DFT results

Q: What does r²SCAN give for tetragonal V5Rh4Ir (P4/mmm)?
A: The volume per atom is 13.5 Å3/atom.

Q: What does r²SCAN give for rhombohedral Sr3Re2O9 (R-3m)?
A: The plasma frequency ω_p is 2.39 eV, the rms band velocity at the Fermi level is 2.92 ×10⁵ m/s, the resistivity–mean free path product (ρλ) is 25.6 ×10⁻¹⁶ Ω m², the minimum plasma energy ħω_p is 0.84 eV, the largest principal value of ω_p is 2.87 eV and the best-axis ρλ is 17.9 ×10⁻¹⁶ Ω m².